Calculated properties

Ca2CrMoO8 (I-4m2) by DFT (r2SCAN) (remark: doubtful) → energy of mixing from CaCrO4 and CaMoO4 in the I41/amd structure -0.405 meV/atom